DFT results

| compound | system | theory | remark | result |
|---|---|---|---|---|
| [CH3][N]1[Si]2[N]([CH3])[C]12[CH3]* → cyclo[C(CH3)N(CH3)SiN(CH3)]* over Ru(10-11) | - | RPBE//rev-vdW-DF2 | a bond is so stretched that an adsorbate may be little more than its pieces; further bonds break past the saddle | reaction barrier measured from the adsorbed reactant 0.16 eV |
| dissociation of adsorbed CH3CH2OH into adsorbed CH3CHOH and H on the Ir(111) surface precovered with 1.9 MeCp ligands per nm² | 1.61 nm² cell | rev-vdW-DF2 | this method missed its lab check on clean surfaces' barriers | reaction barrier measured from the adsorbed reactant 0.64 eV; activation energy of the reverse reaction from the separately adsorbed products 0.82 eV |
| *HCHO → *HCO + *H on CH2CHCH2*-precovered Rh(111), 3.0 CH2CHCH2* nm⁻² | 1.01 nm² cell | rev-vdW-DF2 | this method missed its lab check on clean surfaces' barriers | reaction barrier measured from the adsorbed reactant 0.09 eV; activation energy of the reverse reaction from the separately adsorbed products 0.66 eV; TS energy shift, covered minus clean surface, gas-referenced -0.03 eV |